Simulation summary

Crystal; Functional; Remark; Thermodynamic energy threshold E_thr at 0 K [eV]
the gas-phase dissociative ionization e⁻ + GaMe(nPr) → Ga(nPr) + CH3⁺ + 2 e⁻; B2GP-PLYP-D3(BJ)//ωB97X-D3(BJ); not checked against measurements; 11.20
the gas-phase dissociative electron attachment e⁻ + ZrCl2(NH2)2 → ZrCl(NH2)2 + Cl⁻; B2GP-PLYP-D3(BJ)//ωB97X-D3(BJ); not checked against measurements; 1.62
gas-phase dissociative electron attachment e⁻ + Te(vinyl)Cl → TeCl⁻ + C2H3; CCSD(T)//ωB97X-D3(BJ); not checked against measurements; 0.28
gas-phase dissociative ionization e⁻ + GaH2(NMe2) → GaH2 + NMe2⁺ + 2 e⁻; B2GP-PLYP-D3(BJ)//ωB97X-D3(BJ); "not checked against measurements; a ground state's spin is unsure; the ion is taken intact, though it has a lower isomer"; 12.33